DFT results

Task: estimate the HSE06-D3(BJ)//r2SCAN+rVV10 result for the etch step CH3F(g) → CH3 (on 1 Ge) + F (on 1 Ge) (CH3F breaking its C-F bond) on bare Ge(100) with tilted surface dimers in a p(2×2) arrangement (surface unit cell of 1.28 nm²) (remark: not checked against measurements).
Answer: adsorption energy of the reactant in the initial state, negative when bound -0.35 eV and ΔE from the separated reactants to the product -2.14 eV

Task: estimate the HSE06-D3(BJ)//r2SCAN+rVV10 result for the reaction Si-H* + MoO2Cl2 → Si-Cl* + MoHO2Cl (ligand's swap with surface hydrogen) on H-covered Si(100)-(2×1) at 1 ML (one H per dimer atom) (surface cell area 1.18 nm²) (remark: not checked against measurements).
Answer: ΔE$_{ads}$ before reaction (negative if bound) -0.64 eV, ΔE$_{rxn}$ from the separated reactants to the separated products 0.41 eV, energy of the adsorbed products relative to the separated reactants, before desorption -0.26 eV and E$_{des}$ of the gaseous product 0.66 eV

Task: estimate the r2SCAN+rVV10 result for the reaction O-Ta(NMe2)4* + H → O-Ta(NMe2)3(NMeCH2)* + H2 (hydrogen abstraction by a radical; following O-H* + Ta(NMe2)5 → O-Ta(NMe2)4* + HNMe2; the grafted Ta is bonded to one O of the surface) on OH-terminated α-cristobalite SiO$_{2}$(101), 4.9 single SiOH/nm² (surface cell area 1.63 nm²) (remark: not checked against measurements).
Answer: ΔE$_{ads}$ before reaction (negative if bound) -0.08 eV, ΔE$_{rxn}$ from the separated reactants to the separated products -0.81 eV, energy of the adsorbed products relative to the separated reactants, before desorption -0.84 eV and E$_{des}$ of the gaseous product 0.03 eV

Task: estimate the HSE06-D3(BJ)//r2SCAN+rVV10 result for the reaction (O)2Al(OiPr)* + H2O → (O)2Al(OH)* + iPrOH (co-reactant's ligand exchange; following O-H* + AlMe2(OiPr) → O-AlMe(OiPr)* + CH4 and then O-H* + O-AlMe(OiPr)* → (O)2Al(OiPr)* + CH4; the grafted Al is bonded to one Al, two O and one OH of the surface) on hydroxylated (0001) surface of α-Al$_{2}$O$_{3}$ with a bridging OH density of 15.3 nm⁻² (surface cell area 1.37 nm²) (remark: not checked against measurements).
Answer: ΔE$_{ads}$ before reaction (negative if bound) -0.72 eV, ΔE$_{rxn}$ from the separated reactants to the separated products 0.20 eV, energy of the adsorbed products relative to the separated reactants, before desorption -0.47 eV and E$_{des}$ of the gaseous product 0.67 eV

Q: What does rev-vdW-DF2//r2SCAN+rVV10 give for the reaction SiMe3(NMe2) → SiMe3* + NMe2* (dissociative adsorption) on clean (10$\bar{1}$0) surface of GaN (surface cell area 0.99 nm²) (remark: not checked against measurements)?
A: The ΔE$_{ads}$ before reaction (negative if bound) is -1.50 eV and the ΔE$_{rxn}$ from the separated reactants to the product is -1.86 eV.

Q: What does rev-vdW-DF2//r2SCAN+rVV10 give for the reaction C3H8(g) → CH(CH3)2* + H* (dissociative adsorption; CH(CH3)2 goes to the Si atom and H to the C atom) at an atom of a step's edge and a top atom bonded to it (bare C and bare Si) on bilayer-stepped 4H-SiC(0001), otherwise H-saturated (surface cell area 2.62 nm²) (remark: not checked against measurements)?
A: The ΔE$_{ads}$ before reaction (negative if bound) is -0.39 eV and the ΔE$_{rxn}$ from the separated reactants to the product is -2.57 eV.

Q: What does RPBE//r2SCAN+rVV10 give for the ligand transfer F* + Ga(NMe2)3 → NMe2* + GaF(NMe2)2, which hands NMe2 to a top Zr atom (originally bonded to 5 F and 3 O) on fluorinated m-ZrO$_{2}$($\bar{1}$11), F areal density 18.0 × 10¹⁴ cm⁻² (surface unit cell of 1.33 nm²) (remark: not checked against measurements; the starting site has a lower form; the surface is metastable, as it has a lower form)?
A: The adsorption energy of the reactant in the initial state, negative when bound is 0.65 eV, the ΔE$_{rxn}$ (separated reactants → separated products) is 0.39 eV, the ΔE from separated reactants to adsorbed products, prior to desorption is 0.26 eV, the desorption energy (E$_{des}$) of the gas-phase product is 0.13 eV and the reaction energy from the separated reactants to the separated products, in the surface's lowest form found is 0.34 eV.

Task: estimate the rev-vdW-DF2//r2SCAN+rVV10 result for the reaction Ge2H6(g) → GeH3* + GeH3* (dissociative adsorption; the two halves go to facing atoms of two dimer rows) at whichever two nearby dimer atoms give the lowest path (bare Si and bare Si) on clean Si-terminated Ge(001)-(2×1) (surface cell area 2.56 nm²) (remark: not checked against measurements).
Answer: ΔE$_{ads}$ before reaction (negative if bound) -0.61 eV and reaction energy relative to the separated reactants, product at the best site found -2.27 eV

Task: estimate the RPBE//r2SCAN+rVV10 result for the reaction O-H* + InEt3 → O-InEt2* + C2H6 (first ligand exchange) on OH-terminated β-Ga$_{2}$O$_{3}$(010) with 5.8 terminal OH/nm² plus 5.8 bridging OH/nm² (surface cell area 1.37 nm²) (remark: not checked against measurements).
Answer: ΔE$_{ads}$ before reaction (negative if bound) 0.46 eV, ΔE$_{rxn}$ from the separated reactants to the separated products -0.98 eV, best-site reaction energy including product desorption, from separated reactants to separated products (best of the sites found) -1.19 eV, energy of the adsorbed products relative to the separated reactants, before desorption -0.70 eV and E$_{des}$ of the gaseous product -0.28 eV

Q: What does ωB97M-V//r2SCAN+rVV10 give for the ligand transfer F* + AlCl(CH3)2 → CH3* + AlFCl(CH3), which hands CH3 to a top Hf atom (originally bonded to 5 F and 1 O) on a-HfO$_{2}$ surface, F surface density 6.7 nm⁻² (surface unit cell of 1.19 nm²) (remark: not checked against measurements; one patch of a glass that a learned potential made; the surface is metastable, as it has a lower form)?
A: The adsorption energy of the reactant in the initial state, negative when bound is -1.91 eV, the ΔE$_{rxn}$ (separated reactants → separated products) is 0.32 eV, the ΔE from separated reactants to adsorbed products, prior to desorption is -1.36 eV and the desorption energy (E$_{des}$) of the gas-phase product is 1.67 eV.

Q: What does rev-vdW-DF2//r2SCAN+rVV10 give for the reaction N2H4 → NHNH2* + H* (dissociative adsorption) on bare Ir(111) (1.02 nm² cell) (remark: not checked against measurements)?
A: The ΔE$_{ads}$ before reaction (negative if bound) is -1.59 eV, the ΔE$_{rxn}$ from the separated reactants to the product is -1.45 eV and the reaction energy relative to the separated reactants, product at the best site found is -1.82 eV.

Task: estimate the HSE06-D3(BJ)//r2SCAN+rVV10 result for the reaction H2O(g) → OH* + H* (dissociative adsorption; OH goes to the Al atom and H to the N atom) at two bonded surface atoms (bare Al and bare N) on bare AlN(11$\bar{2}$0) (surface cell area 1.07 nm²) (remark: not checked against measurements).
Answer: ΔE$_{ads}$ before reaction (negative if bound) -1.92 eV and reaction energy relative to the separated reactants, product at the best site found -2.18 eV

Task: estimate the rev-vdW-DF2//r2SCAN+rVV10 result for the etch step CH3F(g) → CH3 (on 1 O) + F (on 1 W) (CH3F breaking its C-F bond) on unmodified (001) face of monoclinic-phase WO$_{3}$ (surface unit cell of 1.08 nm²) (remark: not checked against measurements).
Answer: adsorption energy of the reactant in the initial state, negative when bound -0.61 eV and ΔE from the separated reactants to the product -0.68 eV

Q: What does rev-vdW-DF2//r2SCAN+rVV10 give for the etch step CH3F(g) → CH3 (on 3 Mo) + F (on 3 Mo) (CH3F breaking its C-F bond) on clean (110) surface of molybdenum (surface unit cell of 1.12 nm²) (remark: not checked against measurements; its electronic state is in doubt)?
A: The adsorption energy of the reactant in the initial state, negative when bound is -0.33 eV.

Task: estimate the r2SCAN+rVV10 result for the reaction MoO2Cl2 → MoO2Cl* + Cl* (dissociative adsorption) on adsorbate-free Cu(110) (surface cell area 1.08 nm²) (remark: not checked against measurements).
Answer: ΔE$_{ads}$ before reaction (negative if bound) -2.80 eV and ΔE$_{rxn}$ from the separated reactants to the product -2.93 eV

Task: estimate the rev-vdW-DF2//r2SCAN+rVV10 result for the reaction O-HfCl3* + H2O → O-HfCl2(OH)* + HCl (co-reactant's ligand exchange; following O-H* + HfCl4 → O-HfCl3* + HCl; the grafted Hf is bonded to one O and two OH of the surface) on hydroxylated hexagonal La2O3(0001), with 10.0 OH per nm² (1.20 nm² cell) (remark: not checked against measurements).
Answer: ΔE$_{ads}$ before reaction (negative if bound) -0.87 eV, ΔE$_{rxn}$ from the separated reactants to the separated products 0.54 eV, energy of the adsorbed products relative to the separated reactants, before desorption 0.01 eV and E$_{des}$ of the gaseous product 0.53 eV

Q: What does HSE06-D3(BJ)//r2SCAN+rVV10 give for the etch step (*N)SiF3 + FNO(g) → *N(NO) + SiF4(g) (FNO breaking the last Si-N back bond; once the site has reacted with 2 HF) on amorphous Si$_{3}$N$_{4}$ surface bearing 4.3 fluorine atoms and 4.3 NH groups per square nanometer (at the silicon atom originally bound to fluorine at 1.57, 1.58 and 1.58 Å and to nitrogen at 1.67 Å, with the 1.67 Å bond being cleaved, 1.16 nm² slab model) (remark: not checked against measurements; one patch of a glass that a learned potential made; one site of one small amorphous model; the surface is metastable, as it has a lower form)?
A: The energy of adsorption before reaction (negative = favourable) is -0.29 eV.

Q: What does HSE06-D3(BJ)//r2SCAN+rVV10 give for the reaction H2S(g) → SH* + H* (dissociative adsorption) at two atoms of one trimer (bare As and bare As) on bare InAs(111)B surface in its (2×2) phase (surface cell area 1.92 nm²) (remark: not checked against measurements)?
A: The ΔE$_{ads}$ before reaction (negative if bound) is -0.33 eV.